First-principles data

formula	system	theory	remark	result
a-HfO2 with a surface OH coverage of 6.7 per nm²	reaction O-H* + benzaldehyde → O-(benzaldehyde·H)*, 10 Pa gas pressure, 1.19 nm² cell	transition-state theory on HSE06-D3(BJ)//r2SCAN+rVV10	r2SCAN+rVV10 missed its lab check on sticking probabilities; one patch of a glass that a learned potential made; with estimated vibrations	log10 of the rate constant of the reaction from the adsorbed state in s⁻¹ (250 °C) 0.0
Ru(0001) (clean surface)	reaction [C4H9S]* + Ta(NMe2)5 → NMe2* + [C4H9S]Ta(NMe2)4 (Ta(NMe2)5 = pentakis(dimethylamido)tantalum) at a full inhibitor layer of butanethiol (bound by BuSH → C4H9S* + ½ H2; 5.7 per nm²), 10 Pa gas pressure, 1.57 nm² cell	transition-state theory on optB88-vdW//r2SCAN+rVV10	not checked against measurements; a surface atom is drawn up, over an unknown barrier; an inhibitor lifts off the surface, over an unknown barrier; from a constrained structure, not a true saddle; with estimated vibrations	log10 of the rate constant of the reaction from the adsorbed state in s⁻¹ (250 °C) -66.6
clean TiN(100) surface	reaction [C2H3O2]* + MoF6 → F* + [C2H3O2]MoF5* at a full inhibitor layer of acetic acid (bound by AcOH → C2H3O2* + ½ H2; 5.6 per nm²), 10 Pa gas pressure, 1.78 nm² cell	transition-state theory on rev-vdW-DF2//r2SCAN+rVV10	not checked against measurements; each molecule is taken to wait as the bound ion; from a constrained structure, not a true saddle; its electronic state is in doubt; the adsorbed precursor is ionized, so this holds only at about one per cell; with estimated vibrations	log10 of the rate constant of the reaction from the adsorbed state in s⁻¹ (400 °C) 4.2
a-SiO2 with a surface OH coverage of 4.1 per nm²	reaction O-H* + RuO4 → O-RuO3(OH)* at a full inhibitor layer of butanoic acid (bound by nPrCOOH + OH* → C4H7O2* + H2O; 3.4 per nm²), 10 Pa gas pressure, 1.45 nm² cell	transition-state theory on rev-vdW-DF2//r2SCAN+rVV10	not checked against measurements; an unconfirmed saddle; one patch of a glass that a learned potential made; the slab has a lower form; with estimated vibrations	log10 of the rate constant of the reaction from the adsorbed state in s⁻¹ (250 °C) -6.8
W(110) + (2×1)-O(3-fold hollow) at θ = 1/2	reaction H2 → H* + H* (on the surface's metal atoms), 10 Pa gas pressure, 1.13 nm² cell	transition-state theory on optB88-vdW//r2SCAN+rVV10	r2SCAN+rVV10 missed its lab check on barriers	log10 of the rate constant of the reaction from the adsorbed state in s⁻¹ (250 °C) 9.2
β-Si3N4(0001) with 6.0 OH/nm² and 6.0 NH/nm²	reaction N-H* + Hf(OtBu)4 → N-Hf(OtBu)3* + tBuOH (Hf(OtBu)4 = tetrakis(tert-butoxo)hafnium), 10 Pa gas pressure, 1.50 nm² cell	transition-state theory on rev-vdW-DF2//r2SCAN+rVV10	this method missed its lab check on sticking probabilities; a higher saddle may lie on the way; the slab has a lower form; with estimated vibrations	log10 of the rate constant of the reaction from the adsorbed state in s⁻¹ (250 °C) -4.8
bare Mo(110)	reaction MoCl5 → MoCl5* (between the inhibitors) at a full inhibitor layer of butylamine (bound by BuNH2 → C4H10N* + ½ H2; 5.9 per nm²), 1.54 nm² cell, gas at 10 Pa	transition-state theory on optB88-vdW//r2SCAN+rVV10	not checked against measurements; each molecule is taken to wait as the bound ion; from a constrained structure, not a true saddle; the adsorbed precursor is ionized, so this holds only at about one per cell; the inhibitors move aside, over an unknown barrier; the top may be a constrained point on the way into the layer; with estimated vibrations	log10 of the rate constant of the reaction from the adsorbed state in s⁻¹ (400 °C) -6.6
a-Al2O3 with a surface OH coverage of 7.2 per nm²	reaction O-H* + AlMe2(OiPr) → O-AlMe2* + iPrOH (AlMe2(OiPr) = isopropoxodimethylaluminium) at a full inhibitor layer of acetic acid (bound by AcOH + OH* → C2H3O2* + H2O; 5.4 per nm²), less one molecule per cell,, 10 Pa gas pressure, 1.11 nm² cell	transition-state theory on optB88-vdW//r2SCAN+rVV10	not checked against measurements; one patch of a glass that a learned potential made; the reference layer relaxed to a lower form; the slab has a lower form; with estimated vibrations	log10 of the rate constant of the reaction from the adsorbed state in s⁻¹ (250 °C) -2.8